DFT results

[rVV10] C28H30O2S2 [P-1], at 3 GPa (remark: doubtful: the cell isn't fully relaxed): minimum optical phonon frequency ω_min at the Γ point (imaginary modes negative) = 49.74 cm^-1
[PBEsol] cubic BaTiO3 [Pm-3m, no. 221], shear strain of +4.5% between the [001] and [110] directions (remark: doubtful): minimum optical phonon frequency ω_min at the Γ point (imaginary modes negative) = -191.0 cm^-1
[MACE-MPA-0 (machine-learned potential)] BaCdO2 [P4/mmm]: minimum optical phonon frequency ω_min at the Γ point (imaginary modes negative) = -166.0 cm^-1
[MACE-MPA-0 (machine-learned potential)] Rh5GaP [P4/mmm]: minimum optical phonon frequency ω_min at the Γ point (imaginary modes negative) = 80.70 cm^-1
[EAM (force field)] CoPd2Ni4 [R3m, no. 160]: minimum optical phonon frequency ω_min at the Γ point (imaginary modes negative) = 48.18 cm^-1
[PET-OMat-S (machine-learned potential)] CsNbCl3 [P63/mmc]: minimum optical phonon frequency ω_min at the Γ point (imaginary modes negative) = -157.2 cm^-1
[PET-MAD-S 1.6 (machine-learned potential)] Hg3BeS2Se2 [Cmm2]: minimum optical phonon frequency ω_min at the Γ point (imaginary modes negative) = 19.88 cm^-1
[PBEsol] Ni12MgSi3 [P4/mmm]: minimum optical phonon frequency ω_min at the Γ point (imaginary modes negative) = 88.50 cm^-1
[PET-MAD-S 1.6 (machine-learned potential)] Au2ZnSiS2Te2 [C2, no. 5]: minimum optical phonon frequency ω_min at the Γ point (imaginary modes negative) = 25.45 cm^-1
[PBEsol] TaFeIrNi [Pmmm, no. 47]: minimum optical phonon frequency ω_min at the Γ point (imaginary modes negative) = 132.4 cm^-1
[PET-OMat-S (machine-learned potential)] MgAuZn2Ge [I4mm, no. 107]: minimum optical phonon frequency ω_min at the Γ point (imaginary modes negative) = 66.65 cm^-1
[SevenNet-l3i5 (machine-learned potential)] CdPbP2 [P-4m2, no. 115]: minimum optical phonon frequency ω_min at the Γ point (imaginary modes negative) = 53.28 cm^-1
[PBEsol] Mn2O3 [R-3, no. 148], -3% biaxial strain parallel to (0001): minimum optical phonon frequency ω_min at the Γ point (imaginary modes negative) = 29.15 cm^-1
[MACE-MPA-0 (machine-learned potential)] Fe4Pt3Pd [Pmmm, no. 47]: minimum optical phonon frequency ω_min at the Γ point (imaginary modes negative) = 78.82 cm^-1
[PET-OMat-S (machine-learned potential)] AlAs2GaN4 [I-4, no. 82]: minimum optical phonon frequency ω_min at the Γ point (imaginary modes negative) = -381.2 cm^-1
[SevenNet-l3i5 (machine-learned potential)] Sc2FeAl4Si2 [I4/mmm, no. 139]: minimum optical phonon frequency ω_min at the Γ point (imaginary modes negative) = 96.26 cm^-1
[PET-OMat-S (machine-learned potential)] SrP6 [Fddd, no. 70] (remark: doubtful: it relaxed to a cell whose proportions differ from the given one's by over 8%): minimum optical phonon frequency ω_min at the Γ point (imaginary modes negative) = -47.44 cm^-1
[r2SCAN+D3(BJ)] CO2 [P42/mnm, no. 136]: minimum optical phonon frequency ω_min at the Γ point (imaginary modes negative) = 102.6 cm^-1
[PET-OMat-S (machine-learned potential)] IrRuNi4Al6 [I4mm, no. 107]: minimum optical phonon frequency ω_min at the Γ point (imaginary modes negative) = 112.0 cm^-1
[SevenNet-l3i5 (machine-learned potential)] Fe3Pt2Ni [P3m1, no. 156]: minimum optical phonon frequency ω_min at the Γ point (imaginary modes negative) = 42.02 cm^-1
[PBEsol] MgSn4Se5 [I4/m, no. 87]: minimum optical phonon frequency ω_min at the Γ point (imaginary modes negative) = 26.30 cm^-1
[PBEsol] GaPbIO6 [P312, no. 149]: minimum optical phonon frequency ω_min at the Γ point (imaginary modes negative) = 81.73 cm^-1, mean electronic dielectric constant ε∞ = 4.683, static refractive index n(0) averaged over directions = 2.164
[LDA] Hf2TiV2Se10 [P-3m1, no. 164]: minimum optical phonon frequency ω_min at the Γ point (imaginary modes negative) = 17.96 cm^-1
[MACE-MPA-0 (machine-learned potential)] Bi3TiAl2O9 [P-3m1, no. 164]: minimum optical phonon frequency ω_min at the Γ point (imaginary modes negative) = -138.6 cm^-1
[PBEsol] WMoRuNi [Pmm2, no. 25]: minimum optical phonon frequency ω_min at the Γ point (imaginary modes negative) = 74.70 cm^-1
[PET-OMat-S (machine-learned potential)] In9GaPb2 [P4/mmm, no. 123] (remark: doubtful: it relaxed to a cell whose proportions differ from the given one's by over 8%): minimum optical phonon frequency ω_min at the Γ point (imaginary modes negative) = 13.01 cm^-1
[MACE-MPA-0 (machine-learned potential)] Sr2AuAl [Amm2, no. 38]: minimum optical phonon frequency ω_min at the Γ point (imaginary modes negative) = 54.35 cm^-1
[MACE-MPA-0 (machine-learned potential)] CoAu2PdIn [P3m1, no. 156]: minimum optical phonon frequency ω_min at the Γ point (imaginary modes negative) = 32.69 cm^-1
[SevenNet-l3i5 (machine-learned potential)] Mg3Si2GeP6 [C2, no. 5]: minimum optical phonon frequency ω_min at the Γ point (imaginary modes negative) = 83.76 cm^-1
[rev-vdW-DF2] Sr2TeI2 [R-3m]: minimum optical phonon frequency ω_min at the Γ point (imaginary modes negative) = 45.20 cm^-1
[MACE-MPA-0 (machine-learned potential)] EuPtAl2 [R3m, no. 160]: minimum optical phonon frequency ω_min at the Γ point (imaginary modes negative) = 83.09 cm^-1
[MACE-MPA-0 (machine-learned potential)] CuRuAl12 [R-3]: minimum optical phonon frequency ω_min at the Γ point (imaginary modes negative) = 55.93 cm^-1